Task: estimate the hybrid DFT (HSE06) result for the (11-20) surface of CoNiCu4 [P3m1] (7.5 Å film).
Answer: theoretical VBM–CBM gap 0.00 eV